DFT results

When Ti solute at the fcc Cu Σ3 (112)[1-10] STGB (replacing Cu, 1.6 solute atoms per nm²) is calculated with PBEsol + Landauer transport (remark: the same calculation in r2SCAN missed its lab check on pure metals' clean boundaries; may not be converged), the additional specific resistance due to the solute is 0.29 fΩ m², the specific resistance is 0.394 fΩ m², the mean electron reflection probability is 30.8 % and the Landauer G/A is 0.7805 ×10¹⁵ S/m².

We ran PBEsol + Landauer transport on S substituting for Ni at the Σ5 (210)[001] symmetric tilt grain boundary in CsCl-type NiAl (5.45 solute atoms per nm²) (remark: the same calculation in r2SCAN missed its lab check on pure metals' clean boundaries; the solute changed the boundary's structure; may not be converged) and found that its additional specific resistance due to the solute is 0.928 fΩ m², its specific resistance is 1.71 fΩ m², its mean electron reflection probability is 63.6 % and its Landauer G/A is 0.3718 ×10¹⁵ S/m².

We ran LDA + Landauer transport on the hcp Ru Σ7 (21-30)[0001] symmetric tilt GB with Mn at the boundary (replacing Ru, 1.64 solute atoms per nm²) (remark: the same calculation in r2SCAN missed its lab check on pure metals' clean boundaries; what a magnetic solute adds depends strongly on the functional; may not be converged) and found that its additional specific resistance due to the solute is 0.103 fΩ m², its specific resistance is 0.677 fΩ m², its mean electron reflection probability is 49.8 % and its Landauer G/A is 0.7361 ×10¹⁵ S/m².

We ran PBEsol + Landauer transport on interstitial O at the asymmetric 33.6° grain boundary (-2 -13 5)/(-3 -3 2) (Σ33) in bcc Mo (site ranked 28 of 90 from the most stable by a learned potential, 0.72 solute atoms per nm²) (remark: the same calculation in r2SCAN missed its lab check on pure metals' clean boundaries) and found that its additional specific resistance due to the solute is 0.031 fΩ m², its specific resistance is 0.844 fΩ m², its average reflection probability R for electrons incident from the (-2 -13 5) grain is 51.8 %, its average reflection probability R for electrons incident from the (-3 -3 2) grain is 51.0 % and its Landauer G/A is 0.6092 ×10¹⁵ S/m².

We ran r2SCAN + Landauer transport on S solute at the fcc Rh Σ3 (112)[1-10] STGB (solute in interstitial positions, 5.65 per nm² of boundary area) (remark: this method missed its lab check on pure metals' clean boundaries; the solute changed the boundary's structure; the functionals differ widely on the added resistance; may not be converged) and found that its additional specific resistance due to the solute is 0.121 fΩ m², its specific resistance is 0.488 fΩ m², its mean electron reflection probability is 53.1 % and its Landauer G/A is 1.087 ×10¹⁵ S/m².